Computed values

Q: What does RPBE give for Fe diffusion in the Cu bulk (remark: the same calculation in r2SCAN missed its lab check)?
A: The vacancy-mediated migration barrier of substitutional Fe on Cu sites, as an Fe–vacancy pair is 0.77 eV.

Task: estimate the HSE06 result for the (Sc_Hf + Sn_Hf) complex in monoclinic hafnium oxide (charge 0, spin 1/2, about C1 symmetry, nucleus: O with 2 Hf at 2.14 to 2.23 Å and 1 Sc at 2.19 Å, with the most spin).
Answer: integrated p spin density inside the atomic PAW sphere 0.658 electrons